Q: What does r2SCAN with HSE06 band edges give for a Li-for-Sr substitution (Li_Sr) in CaSrF4 in #166 (remark: further charges may be stable)?
A: The number of unpaired electrons per defect of charge 0 is 1 and the number of unpaired electrons per defect of charge -1 is 0.00.

Task: estimate the r2SCAN+rVV10 with HSE06 band edges result for Mg on Zn's site in MgCdZn2Te4 in I-42m (in the growth that favours it most).
Answer: formation energy at the VBM for charge state 0 -0.02 eV

Task: estimate the r2SCAN+rVV10 result for a random solid solution of ZnTe1−xSex (x = 0.244) in #216.
Answer: ⟨dNN(Zn–Te)⟩ 2.62 Å and ⟨dNN(Zn–Se)⟩ 2.48 Å

Task: estimate the r²SCAN result for the (101) surface of MnPt4Zn3 in I4/mmm (ending in half a plane of Zn over Pt, Zn, Pt and Mn).
Answer: site-projected magnetic moment of the outermost Mn atoms 4.14 μ_B